DFT results

When the (010) VWAsP surface (space group No. 31) (11.4 Å film) is calculated with r2SCAN, the work function Φ is 4.86 eV.

We ran PBEsol on the (100) surface of Li4CuNBr2 (space group Immm) (5.5 Å film) and found that its work function Φ is 3.67 eV.

We ran SOGGA on the (0001) Pt<sub>3</sub>Ag<sub>2</sub> surface (space group No. 164) (11.8 Å film) and found that its work function Φ is 5.94 eV.

We ran HISS on the (100) BaMgGa<sub>3</sub> surface (space group No. 119) (6.8 Å film) and found that its work function Φ is 3.61 eV.

When the (100) Ti<sub>2</sub>Al surface (space group No. 62) (10.2 Å film) is calculated with LDA, the work function Φ is 3.95 eV.

We ran EV93 on a (0001)-oriented film of Ca (about 13 Å thick, with Sr for the outermost Ca) and found that its work function Φ is 2.81 eV.

When the (10-10) surface of Sr3AuIn3Ge2 (space group P-62m) (19.6 Å film) is calculated with r2SCAN+SOC, the work function Φ is 2.80 eV.

When the (100) surface of IrGe (space group Pnma) (11.1 Å film) is calculated with HSE06, the work function Φ is 4.87 eV.

When a two-dimensional crystal of MoVS<sub>4</sub> is calculated with r2SCAN+SOC, the work function Φ is 6.13 eV.

We ran PBEsol on the (11-20) surface of TaWN2 (space group P3m1) (6.0 Å film) and found that its work function Φ is 4.06 eV.

We ran r2SCAN on the (001) Na<sub>2</sub>IrO<sub>4</sub> surface (space group No. 12) (5.2 Å film) and found that its work function Φ is 4.55 eV.

We ran HSE06 on the (100) CaRh<sub>2</sub>GaGe surface (space group No. 107) (8.3 Å film) and found that its work function Φ is 4.08 eV.

When the (110) SrGaP surface (space group No. 62) (7.7 Å film) is calculated with PBEsol+D3, the work function Φ is 2.80 eV.

When the (10-10) Nb<sub>2</sub>RhAl<sub>3</sub> surface (space group No. 194) (4.5 Å film) is calculated with HSE06, the work function Φ is 3.80 eV.

When the (001) Au<sub>3</sub>Sn<sub>2</sub>Ge<sub>2</sub> surface (space group No. 12) (12.5 Å film) is calculated with r2SCAN+SOC, the work function Φ is 4.56 eV.

When the (100) Ba<sub>2</sub>IrO<sub>4</sub> surface (space group No. 139) (4.0 Å film) is calculated with LDA, the work function Φ is 2.52 eV.